Q: What does r2SCAN+SOC give for the (001) face of Pd₆AuZn₂ (Fmmm, #69) (12.0 Å film)?
A: The work function is 4.91 eV.

Task: estimate the DFT (PBEsol) result for the (11-20) face of Mo₂AlC (R3m, #160) (6.0 Å film).
Answer: density of states within about 0.2 eV of the Fermi level 0.883 states/eV per atom